Crystal	Symmetry	System	Method	Remark	Highest Γ-point phonon frequency [cm^-1]
Pb2SSe	I41/amd	-	LDA	without LO-TO splitting	190
L12 Fe3Pt	Pm-3m	-2.4% biaxial strain in the (110) plane	MEAM (force field)	without LO-TO splitting	255